Calculated properties

According to r²SCAN, Ga2BSbP2 (P1) has an electron band mass of 0.27 m₀.
According to PBE+D3(BJ), monoclinic ordered Cd0.375Zn0.625S (Pm, #6) has an electron band mass of 0.17 m₀.
According to PBE, trigonal Mg3ZnCd2Te6 (P31m, #157) has an electron band mass of 0.11 m₀.
At the rev-vdW-DF2 level, monoclinic ordered GeS0.5Te0.375Se0.125 (Cm, #8) shows an electron band mass of 0.33 m₀.
At the PBE level, Zn8S6SeTe (Cm) shows an electron band mass of 0.14 m₀.
According to PBEsol, rhombohedral CaTiO3 (R-3, #148) (remark: doubtful) has an electron band mass of 2.66 m₀.
According to mBJ, Sc3Al2InN6 (C2/m) (remark: doubtful) has an electron band mass of 0.56 m₀.
According to PBE+D3(BJ), an atomically thin sheet of monoclinic BiSbTe3 (P2/m, #10) (1 layer) has an electron band mass of 0.10 m₀.
According to BLYP, monoclinic MgCd4ZnSeS5 (Pm, #6) has an electron band mass of 0.16 m₀.
According to mBJ, cubic ordered Na1.5Li0.5O (Pn-3m, #224) has an electron band mass of 0.57 m₀.
At the optB88-vdW level, orthorhombic PbCd4Se5 (Imm2, #44) shows an electron band mass of 0.72 m₀.
According to r²SCAN, monoclinic ordered Sn0.75Si0.25O2 (P2, #3) has an electron band mass of 0.25 m₀.
At the mBJ level, hexagonal ordered Al0.75Ga0.25BNAs (P-6m2, #187) (remark: doubtful: the gap is so narrow that the bands may be inverted) shows an electron band mass of 0.12 m₀.
At the PBEsol level, monoclinic Ge2HfSi3N8 (Pm, #6) shows an electron band mass of 0.40 m₀.
According to r2SCAN+rVV10, GeBiSbSe4 (R3m) (remark: doubtful) has an electron band mass of 0.18 m₀.
At the optB88-vdW level, an atomically thin sheet of PbSe shows an electron band mass of 0.13 m₀.
According to TPSS, trigonal Sn2GeSeTe2 (P3m1, #156) has an electron band mass of 0.37 m₀.
According to PBEsol, BaCaMoWO8 (I-4) has an electron band mass of 2.32 m₀.
According to RPBE, monoclinic Pb6S5Se (C2/m, #12) (remark: doubtful) has an electron band mass of 0.14 m₀.
At the PBEsol level, monoclinic Ga2Al2GeO8 (C2/m, #12) shows an electron band mass of 0.33 m₀.
According to LDA, tetragonal ordered W0.5Mo0.5O3 (P4cc, #103) (remark: doubtful) has an electron band mass of 0.23 m₀.
According to PBE+D3(BJ), an atomically thin sheet of rhombohedral ordered In0.5Ga0.5Se (R3m, #160) (4 layers) has an electron band mass of 0.15 m₀.
At the PBE+D3 level, hexagonal Si3As3N (P63/m, #176) (remark: doubtful: the gap is so narrow that the bands may be inverted) shows an electron band mass of 0.28 m₀.
According to PW91, rock-salt SrO (Fm-3m) has an electron band mass of 0.53 m₀. Measurements on it find an electron mass of 0.77 m_e (polaron, Hall mobility).
At the PBE level, rhombohedral CdInAlO4 (R3m, #160) shows an electron band mass of 0.21 m₀.
According to rVV10, hexagonal Sn2GeSi3C6 (P-62m, #189) has an electron band mass of 0.42 m₀.
According to PBEsol, orthorhombic ordered Sc0.6Al0.2In0.2N (Imm2, #44) (remark: doubtful) has an electron band mass of 0.39 m₀.
According to LDA, a sheet of BiTeCl (P63mc) (2 layers) has an electron band mass of 0.18 m₀.
According to PBE+D3(BJ), a sheet of ZrNI (R-3m) (2 layers) has an electron band mass of 0.61 m₀.
At the PBE+D3(BJ) level, an atomically thin sheet of monoclinic InS (C2/m, #12) (2 layers) (remark: doubtful) shows an electron band mass of 0.40 m₀.
At the PBEsol+D3(BJ) level, an atomically thin sheet of rhombohedral BiSbSe2Te (R3m, #160) (2 layers) shows an electron band mass of 0.09 m₀.
According to PBEsol, hexagonal K2NaSb (P63mc, #186) has an electron band mass of 0.09 m₀.